DFT results

1. elementary step CH₃OH* → CH₃* + OH* on Rh(111) at an O precoverage of 11.9 nm⁻², supercell area of 1.01 nm²: RPBE//rev-vdW-DF2 activation barrier from the adsorbed reactant 2.75 eV, reverse activation barrier from the separately adsorbed products 1.55 eV, energy of the transition state relative to the gas-phase reactant 2.64 eV, energy of the transition state less that on the clean surface, both relative to the gas 0.68 eV
2. reaction Ir(EtCp)(chd)* → Ir(cyclo[CH2CHCHCHCHCH])(EtCp)* + H* on Ir(211) precovered with 7.7 O per nm², 1.82 nm² cell, chd: 1,3-cyclohexadiene: RPBE//rev-vdW-DF2 (remark: an adsorbate's ring lies on the surface, and has nearly left its metal; a lower path may have been missed; the reactant is unbound in this method, so this means little) activation barrier from the adsorbed reactant 0.19 eV